| formula | space group | system | theory | remark | result |
|---|---|---|---|---|---|
| Pb<sub>7</sub>Se<sub>6</sub>Te | C2/m | - | DFT (LDA) | - | isotropic shear modulus μ (Hill approximation) 33.41 GPa; VRH Young's modulus 83.87 GPa; Poisson's ratio (Voigt–Reuss–Hill average) 0.255; polycrystalline P-wave velocity 3.403 km s⁻¹; polycrystalline transverse sound velocity 1.952 km s⁻¹; Θ<sub>D</sub> (elastic) 213.2 K |
| PbGa<sub>2</sub>Te<sub>4</sub> | - | two-dimensional structure | DFT-r2SCAN | - | DOS within ~0.2 eV of E<sub>F</sub> 0.198 states/eV per atom |
| half-Heusler LuPtBi | F-43m | - | RPBE | - | formation enthalpy -0.9 eV atom⁻¹ |
| InS | - | sheet | AM05 | - | computed band gap 1.9 eV |
| SnGeSi<sub>2</sub>O<sub>8</sub> | Pmmm | - | DFT-PBE | - | lattice parameter a 2.886 Å; b lattice parameter 6.297 Å; length of lattice vector c 6.373 Å; mass per unit volume 5.383 g/cm^3; nearest-neighbor distance averaged over all atoms 1.847 Å |
| Ga<sub>8</sub>P<sub>5</sub>Bi<sub>2</sub>Sb | R3m | - | PET-OMAD-S (machine-learned potential) | - | C<sub>44</sub> 26.04 GPa; Poisson's ratio (Voigt–Reuss–Hill average) 0.301; polycrystalline P-wave velocity 4.216 km s⁻¹; polycrystalline transverse sound velocity 2.248 km s⁻¹; Θ<sub>D</sub> (elastic) 260.7 K |
| In<sub>4</sub>AlSb<sub>5</sub> | R3m | - | DFT-PBEsol | - | formation enthalpy -0.1 eV atom⁻¹ |
| Ba2FeReO6 | I4/mmm | - | DFT-r2SCAN | - | largest local spin magnetic moment μ<sub>spin</sub> 3.810 Bohr magnetons |
| Mg<sub>3</sub>SeTe<sub>2</sub> | P3m1 | - | PET-OMAD-S+D3(BJ) (machine-learned potential) | - | lowest zone-center optical phonon frequency (negative if imaginary) 18.57 cm^-1 |
| SiSn | P3m1 | - | DFT-PBEsol | - | mean atomic volume 27 A^3/atom |
| Pb<sub>2</sub>ZrTiO<sub>6</sub> | P4mm | +2.4% biaxial strain in the (001) plane | DFT-PBEsol | - | mean atomic volume 14 A^3/atom |
| HfSiC<sub>2</sub> | P6<sub>3</sub>mc | +1.6% biaxial strain in the (0001) plane | WC | - | directionally averaged hole effective mass (harmonic mean) 0.519 m_0 |
| MnFePtNi | P3m1 | - | revPBE | doubtful | DOS within ~0.2 eV of E<sub>F</sub> 0.934 states/eV per atom; average v<sub>F</sub> 3.233 10⁵ m/s; spin polarisation in the vicinity of the Fermi level 8.39 %; largest local spin magnetic moment μ<sub>spin</sub> 1.802 Bohr magnetons |
| Pb2Mg2S3Se | P3m1 | - | PET-OMat-S (machine-learned potential) | - | formation enthalpy -0.9 eV atom⁻¹ |
| chalcopyrite BeGeP<sub>2</sub> | - | +3% uniaxial strain along [001] | DFT-PBEsol | - | average transverse strain -0.758 % |
| hcp Hf | - | +0.75% biaxial strain in the (10-10) plane | DFT-PBEsol | - | lowest zone-center optical phonon frequency (negative if imaginary) 78.14 cm^-1 |